Calculated properties

At the MACE-MPA-0 (machine-learned potential) level, MgLa2CoC [P4/mmm] shows a lowest optical phonon at the zone centre (negative if imaginary) of -55.57 cm⁻¹.
At the r2SCAN level, Ni4Sn3Bi [Cm] shows a formation energy of -0.16 eV/atom.